First-principles data

At the r2SCAN level, CoSc8Al7F48 (R-3) shows a shear modulus of elasticity of 37 GPa and an elastic modulus of 70 GPa.
At the r2SCAN+rVV10 level, a (001)-oriented surface of Pb18ZrTiO22 (I4) (remark: may be polar) shows a surface energy σ of 0.38 J m⁻².
According to r2SCAN, a (10-1)-oriented surface of Mn6Fe7 (P-1) has a surface energy σ of 2.03 J m⁻².
At the r2SCAN+rVV10 level, beta′-lithium zirconium phosphate shows a magnetic moment per atom of 0.00 μ_B/atom.
At the r2SCAN level, a (0001)-oriented surface of Pd12Cu6Sb (R-3) shows a ΔE_ads of undissociated H2O at the r²SCAN level of -0.43 eV.
At the HSE06+D3 level, Cu2ZnSiTeSe3 (P1) shows a mean atomic volume of 21.7 Å3/atom.
According to r2SCAN, BaTbAgS3 (C2/m) has an electronic contribution to the dielectric constant from r2SCAN of 6.10.
According to HSE06, Pr2Mo4O15 (P-1) has a D_calc of 4.52 g/cm³ and an energy relative to the most stable decomposition products of 10 meV per atom.